Computed values

r²SCAN+U gives Mg2Mn(PO4)2 (space group P21/c) (at 300 K) a phonon frequency at which cumulative κ_lat reaches 50% of the total of 70 cm-1 and a phonon frequency at which cumulative κ_lat reaches 90% of the total of 173 cm-1.
r²SCAN and r²SCAN+rVV10 gives ordered Sn0.75Ge0.25Se (space group Pm) a frequency of the highest polar LO mode of 217 cm-1.
r²SCAN gives Cd3O2S (space group Cc) (remark: signs depend on the cell's orientation) a d11 of 10.6 pC/N, a d12 of -11.4 pC/N, a d13 of 0.6 pC/N, a d15 of 12.9 pC/N, a d24 of 11.8 pC/N and a d26 of -20.8 pC/N.
r²SCAN + spin-orbit coupling predicts that ZrS3 (space group Cmcm) (remark: The undoped crystal's own electrons and holes change the coefficient by 10 μV/K or more up to 10¹⁸ per cm³ at 900 K, and the second set's often at heavier doping and lower temperature too. Those values hang on the gap, and on giving electrons and holes the same relaxation time. r2SCAN usually makes a gap too narrow. HSE06 gives these bands a gap of 1.82 eV) has an intrinsic carrier concentration ni at T = 900 K of 8.6e+16 cm^-3.